Calculations on Cu3Au-type NiPt3(1 1 1) with RPA, on RPBE's structures yield an E_ads(H) from the RPA of -0.42 eV.
Calculations on Mg2RuZn3 (space group R-3m, no. 166) with DFT (r2SCAN) yield a V/N of 16 A^3/atom.
Calculations on PbFe5(HSO4)7(SO4)5 (space group P1) with r²SCAN+U+rVV10 yield a V/N of 12 A^3/atom.
With r²SCAN+rVV10, we obtain for VS3 (space group P21/m, no. 11) an exfoliation energy per unit area of 22.1 meV/Å².
With r²SCAN+rVV10, we obtain for LaYSe3 (space group Cmcm, no. 63) a heat of formation of -2.3 eV per atom.
With r²SCAN+rVV10, we obtain for CuAlBPN4(1 1 2) (space group I-4, no. 82) (remark: may be polar) a surface energy per unit area of 2.4 J/m².
Calculations on Nd2Si3O9 (space group P63/mcm) with hybrid DFT (HSE06) (remark: 4f levels left out) yield a calculated lowest direct bandgap of 6.39 eV.
With DFT (r2SCAN), we obtain for Ti3Te2O12 (space group P-3, no. 147) a heat of formation of -2.1 eV per atom.
With DFT (r2SCAN), we obtain for LuZr19Sb12N3Br (space group P312, no. 149) a calculated E_gap of 0.0 eV.
With DFT (r2SCAN), we obtain for InAl3Te6 (space group P31, no. 144) a bulk modulus K of 25 GPa.
With hybrid DFT (HSE06), we obtain for BaCd2Te3 (space group Pmn21, no. 31) (carriers: holes) a minimum effective mass of holes over all directions at the HSE06 level of 0.37 m₀, a maximum effective mass of holes over all directions with the HSE06 hybrid functional of 1.21 m₀, an assured hole density-of-states effective mass (HSE06) of 0.58 m₀, a p-type Fermi surface complexity factor calculated with the HSE06 hybrid functional of 0.9, an assured N_v*K* for holes (HSE06) of 0.9 and a HSE06 minimum direct VB1–VB2 splitting near the VBM of 0.09 eV.
Calculations on MgHf (space group P-6m2, no. 187) with r²SCAN+rVV10 yield a heat of formation of 0.0 eV per atom.